Calculated properties

4H-SiC [P63mc], As on Si's site next to vanadium (V, which isn't a vacancy) on Si's site, 4H polytype, charge 0, spin 1, on the hexagonal site of Si and the quasi-cubic site of Si, about Cs symmetry, nucleus: Si with 4 C at 1.85 to 1.91 Å, 3.01 Å from the atom with the most spin
functional: PBEsol on HSE06 geometries
site spin magnetisation (Voronoi-cell integration): 0.013 electrons

diamond cubic silicon [#227], Au-Ge pair ($\mathrm{Au_{Si}}$–$\mathrm{Ge_{Si}}$), charge +1, spin 1, about Cs symmetry, nucleus: Si with 4 Si at 2.34 to 2.36 Å, 3.88 Å from the atom with the most spin, mean of 2 alike
functional: PBEsol on HSE06 geometries
remark: the ground state is unsure
site spin magnetisation (Voronoi-cell integration): 0.040 electrons

zinc-blende gallium phosphide [#216], O-vacancy pair ($\mathrm{O_{P}}$–$\mathrm{V_{Ga}}$), charge 0, spin 1, about C3v symmetry, nucleus: Ga with 4 P at 2.36 to 2.37 Å, 4.65 Å from the atom with the most spin, mean of 3 alike
functional: r²SCAN on HSE06 geometries
site spin magnetisation (Voronoi-cell integration): -0.001 electrons

monoclinic HfO2 [P21/c], Nb on Hf's site next to a vacancy of O, charge -1, spin 1, on the O site with 4 Hf at a mean 2.20 Å, about C1 symmetry, nucleus: Hf with 7 O at 2.04 to 2.26 Å, 3.41 Å from the atom with the most spin
functional: r²SCAN on HSE06 geometries
site spin magnetisation (Voronoi-cell integration): 0.009 electrons

zinc-blende InP [F-43m], Ga on P's site, charge +3, spin 1/2, about Cs symmetry, nucleus: P with 4 In at 2.51 to 2.58 Å, 4.52 Å from the atom with the most spin, mean of 2 alike
functional: r²SCAN on HSE06 geometries
remark: this charge is never the stable one
site spin magnetisation (Voronoi-cell integration): 0.047 electrons

rutile tin dioxide [#136], Pt-for-Sn substitution, charge +1, spin 1/2, about D2h symmetry, nucleus: Sn with 6 O at 2.06 to 2.11 Å, 3.73 Å from the atom with the most spin, mean of 4 alike
functional: r²SCAN on HSE06 geometries
site spin magnetisation (Voronoi-cell integration): -0.001 electrons

cubic yttria, N-H pair ($\mathrm{N_{O}}$–$\mathrm{H_{i}}$), charge -1, spin 1/2, about C1 symmetry, nucleus: Y with 6 O at 2.24 to 2.39 Å, 3.75 Å from the atom with the most spin
functional: DD-PBE0 on HSE06 geometries
remark: this charge is never the stable one
site spin magnetisation (Voronoi-cell integration): 0.147 electrons

zircon-type ZrSiO$_4$, F-vacancy pair ($\mathrm{F_{O}}$–$\mathrm{V_{O}}$), charge 0, spin 1/2, about Cs symmetry, nucleus: Zr with 7 O at 2.08 to 2.29 Å and 1 F at 2.09 Å, 4.37 Å from the atom with the most spin
functional: PBEsol on HSE06 geometries
remark: this charge is never the stable one
site spin magnetisation (Voronoi-cell integration): 0.007 electrons

disilicon dinitride oxide [#36], Al-F pair ($\mathrm{Al_{Si}}$–$\mathrm{F_{O}}$), charge -1, spin 1/2, about C1 symmetry, nucleus: F with 1 Al at 1.84 Å and 1 Si at 1.93 Å, part of the defect, 1.93 Å from the atom with the most spin
functional: HSE06 hybrid DFT
remark: this charge is never the stable one
site spin magnetisation (Voronoi-cell integration): 0.154 electrons
N$_s$↑ − N$_s$↓ in the atom's PAW sphere: 0.009 electrons
p contribution to the site's PAW-sphere spin magnetisation: 0.102 electrons

monoclinic ZrO2 [P21/c], F on O's site next to La on Zr's site, charge +1, spin 1/2, on the O site with 3 Zr at a mean 2.09 Å, about C1 symmetry, nucleus: La with 6 O at 2.29 to 2.44 Å and 1 F at 2.32 Å, part of the defect, 2.36 Å from the atom with the most spin
functional: r²SCAN on HSE06 geometries
remark: a lower, rearranged state exists
site spin magnetisation (Voronoi-cell integration): 0.025 electrons

HfSiO4 [I41/amd], Co on Hf's site, charge -2, spin 3/2, about Cs symmetry, nucleus: Si with 4 O at 1.60 to 1.63 Å, 3.49 Å from the atom with the most spin
functional: r²SCAN on HSE06 geometries
site spin magnetisation (Voronoi-cell integration): 0.003 electrons

wurtzite gallium nitride, Sn-F pair ($\mathrm{Sn_{Ga}}$–$\mathrm{F_{i}}$), charge +1, spin 1/2, about C1 symmetry, nucleus: F with 1 Ga at 1.90 Å, 1 N at 2.16 Å and 1 Sn at 2.23 Å, part of the defect, 2.16 Å from the atom with the most spin
functional: HSE06 hybrid DFT
site spin magnetisation (Voronoi-cell integration): 0.061 electrons
N$_s$↑ − N$_s$↓ in the atom's PAW sphere: 0.003 electrons
p contribution to the site's PAW-sphere spin magnetisation: 0.051 electrons

periclase (magnesium oxide), Ga-Ti pair ($\mathrm{Ga_{Mg}}$–$\mathrm{Ti_{Mg}}$), charge 0, spin 1/2, about C2v symmetry, nucleus: Ti with 6 O at 2.05 to 2.34 Å, part of the defect and with the most spin
functional: DD-PBE0 on HSE06 geometries
remark: this charge is never the stable one
site spin magnetisation (Voronoi-cell integration): 1.013 electrons

ZB gallium arsenide, S-vacancy pair ($\mathrm{S_{As}}$–$\mathrm{V_{Ga}}$), charge -1, spin 1/2, about Cs symmetry, nucleus: Ga with 4 As at 2.43 to 2.48 Å, 2.43 Å from the atom with the most spin, mean of 2 alike
functional: HSE06 hybrid DFT
site spin magnetisation (Voronoi-cell integration): 0.008 electrons
N$_s$↑ − N$_s$↓ in the atom's PAW sphere: -0.002 electrons
p contribution to the site's PAW-sphere spin magnetisation: 0.002 electrons
integrated d spin density inside the atomic PAW sphere: 0.004 electrons

rutile (titanium dioxide), Mn-for-Ti substitution, charge 0, spin 3/2, about D2h symmetry, nucleus: Ti with 6 O at 1.93 to 1.99 Å, 2.93 Å from the atom with the most spin, mean of 2 alike
functional: PBEsol on HSE06 geometries
site spin magnetisation (Voronoi-cell integration): 0.010 electrons

hexagonal La2O3 [P-3m1], Al on La's site next to N on O's site, charge +2, spin 1/2, on the O site with 4 La at a mean 2.39 Å, about C1 symmetry, nucleus: La with 7 O at 2.32 to 2.78 Å, 3.54 Å from the atom with the most spin
functional: HSE06 hybrid DFT
site spin magnetisation (Voronoi-cell integration): 0.004 electrons
p contribution to the site's PAW-sphere spin magnetisation: 0.001 electrons
integrated d spin density inside the atomic PAW sphere: 0.001 electrons
f-projected spin magnetization within the atom's PAW sphere: 0.001 electrons

c-indium(III) oxide, N-Sn pair ($\mathrm{N_{O}}$–$\mathrm{Sn_{In}}$), charge +1, spin 1/2, on the In site with 6 O at a mean 2.18 Å, about C1 symmetry, nucleus: In with 5 O at 2.13 to 2.33 Å and 1 N at 2.22 Å, 2.22 Å from the atom with the most spin
functional: HSE06 hybrid DFT
site spin magnetisation (Voronoi-cell integration): -0.006 electrons
N$_s$↑ − N$_s$↓ in the atom's PAW sphere: -0.006 electrons
p contribution to the site's PAW-sphere spin magnetisation: -0.006 electrons
integrated d spin density inside the atomic PAW sphere: 0.001 electrons

corundum (aluminum oxide), C-Ga pair ($\mathrm{C_{Al}}$–$\mathrm{Ga_{Al}}$), charge +3, spin 1, about C1 symmetry, nucleus: Al with 6 O at 1.83 to 2.00 Å, 3.26 Å from the atom with the most spin
functional: r²SCAN on HSE06 geometries
site spin magnetisation (Voronoi-cell integration): -0.008 electrons

diamond-cubic germanium, In-N pair ($\mathrm{In_{Ge}}$–$\mathrm{N_{Ge}}$), at the measured lattice, charge -1, spin 1/2, about C3v symmetry, nucleus: Ge with 4 Ge at 2.45 to 2.46 Å, 9.72 Å from the atom with the most spin, mean of 3 alike
functional: DD-PBE0 on HSE06 geometries
remark: the cell is far too small for this state; sensitive to the k-mesh
site spin magnetisation (Voronoi-cell integration): 0.005 electrons

HZO [#7], La-N pair ($\mathrm{La_{Zr}}$–$\mathrm{N_{O}}$), polar orthorhombic phase, Hf and Zr in alternate (001) planes, charge +1, spin 1/2, on the O site with 2 Hf and 2 Zr at a mean 2.19 Å, about C1 symmetry, nucleus: Zr with 6 O at 1.97 to 2.25 Å and 1 N at 2.17 Å, 2.17 Å from the atom with the most spin
functional: PBEsol on HSE06 geometries
site spin magnetisation (Voronoi-cell integration): -0.005 electrons

wurtzite aluminum nitride [#186], B-Y pair ($\mathrm{B_{Al}}$–$\mathrm{Y_{Al}}$), charge +1, spin 1/2, about Cs symmetry, nucleus: Y with 5 N at 2.15 to 2.96 Å, part of the defect, 2.96 Å from the atom with the most spin
functional: r²SCAN on HSE06 geometries
site spin magnetisation (Voronoi-cell integration): 0.000 electrons